Calculated properties

Formula	Symmetry	Case	Theory	Remark	ω_max(Γ) [cm⁻¹]
Cd3ZnS4	P-43m	at 6 GPa	DFT (LDA)	without LO-TO splitting	343